Calculated properties

| crystal | symmetry | system | theory | computed E_gap [eV] |
|---|---|---|---|---|
| orthorhombic sodium tetrafluoroborate | - | -1.2% uniaxial strain along [001] | WC | 8.2 |
| Al6Cu | I4/mmm | -2.25% biaxial strain in the (001) plane | OFR2 | 0.0 |
| NbTaW2 | Fm-3m | - | HSEsol | 0.0 |
| Sb4U3 | I-43d | +2.4% biaxial strain in the (111) plane | PBEsol | 0.0 |